DFT results

r2SCAN+rVV10 run on potassium thallium bromide K3TlBr4 (space group Pm-3m, No. 221) finished: Tl s-orbital contribution to the top of the valence band = 36 %
r2SCAN+rVV10 run on thallium copper selenide TlCuSe (space group P6_3/mmc, No. 194) finished: Tl s-orbital contribution to the top of the valence band = 1 %